pristine Ru(10-10), reaction Ru(EtCp)2 → C14H17Ru* + H* (by C-H scission; Ru(EtCp)2 = bis(ethylcyclopentadienyl)ruthenium), 0.92 nm² supercell | r2SCAN+rVV10 (remark: crowded by its periodic images; its electronic state is in doubt; r2SCAN+rVV10's magnetism here may be an artefact) | Bader atomic charge of the Ru atom taking part in the reaction, at the transition state: 0.11 e | Bader atomic charge of the C atom taking part in the reaction, at the transition state: -0.27 e | Bader atomic charge of the H atom taking part in the reaction, at the transition state: -0.05 e